A cadmium dopant on a hafnium site (Cd_Hf) in HfZrO4 (No. 2) (alloy with an ordered atomic arrangement) was studied in HSE06 (remark: this charge state isn't settled), where its closest cadmium–oxygen distance, charge state -2 equals 2.17 Å and its off-center displacement of Cd (charge state -2) equals 0.08 Å.
Within HSE06, a cadmium dopant on a zinc site (Cd_Zn) in inverse spinel Zn2SnO4 (No. 91) (4c site, 4-fold coordinated by oxygen, average site–O distance 1.99 Å) (remark: this charge state isn't settled) is found to have a closest cadmium–oxygen distance, charge state 0 of 2.12 Å and an off-center displacement of Cd (charge state 0) of 0.02 Å.